* MoS2, sheet, +3% uniaxial strain along a shortest lattice vector, other dimensions held: HSE06 hybrid DFT computed minimum direct band gap 1.968 eV
* thallium iron oxide Tl$_{6}$FeO$_{4}$ (space group #186): PBE+U total magnetic moment per atom 0.36 μ_B/atom
* tin silicide SnSi$_{3}$ (space group #156), biaxially strained by -1.6% in the (0001) plane: r2SCAN meta-GGA cell volume per atom 22.9 A^3/atom
* SnSiO$_{4}$ (space group #173): LDA+U direction-averaged hole mass m$_{h}$ (harmonic mean) 2.683 m₀